LiAcSi (space group P6_3/mmc, no. 194); DFT-r2SCAN; cell volume per atom 25.8 Å^3/atom
Mn2VF6 (space group C2/m, no. 12); r2SCAN+U; cell volume per atom 12.0 Å^3/atom
CaSnSe2 (space group R-3m, no. 166); DFT-HSE06; calculated E_gap 1.45 eV
V2Ni3Sb3 (space group Imm2, no. 44); r2SCAN+rVV10; calculated density 7.46 g/cm^3; energy relative to competing phases 30 meV/atom; cohesive energy per atom 4.37 eV per atom; electronic DOS g(E_F) 0.50 per eV per atom
PbMn2O3(CO3) (space group R3, no. 146); r2SCAN+rVV10; cell volume per atom 11.7 Å^3/atom
TiCu4In (space group F-43m, no. 216); DFT-r2SCAN; calculated E_gap 0.00 eV
zincblende MgS, compare: structure; BEEF-vdW against the same structure; BEEF-vdW excess energy over the more stable structure reported for the trial -9 meV/atom
Ta4SiO12 (space group I-4); DFT-r2SCAN; calculated E_gap 3.79 eV
CaAgI3 (space group P-3m1, no. 164); r2SCAN+rVV10; calculated E_gap 2.57 eV
K2Cr3F9 (space group Cm, no. 8); r2SCAN+U; magnetization M 0.79 μ_B/atom
LiInGeO4 (space group Imma, no. 74); DFT-r2SCAN; calculated density 5.37 g/cm^3; energy relative to competing phases 69 meV/atom; cohesive energy per atom 4.65 eV per atom
CrSiO3(OH) (space group Pm, no. 6); DFT-r2SCAN; K_0 210 GPa
ZrAl4C4 (space group P-3m1, no. 164), non-spin-polarized; DFT-r2SCAN; calculated density 3.86 g/cm^3; cohesive energy per atom 6.00 eV per atom; electronic DOS g(E_F) 0.08 per eV per atom
PbWS2 (space group P63/mmc); DFT-r2SCAN; cell volume per atom 23.4 Å^3/atom
S2Br2 (space group Aea2, no. 41); rev-vdW-DF2; formation energy from the elements 0.01 eV per atom
Lu2S3 (space group Pnma, no. 62); DFT-HSE06; calculated E_gap 1.42 eV; vs experimental value: Lu2S3 (corundum, R-3c): band gap = 3.18 eV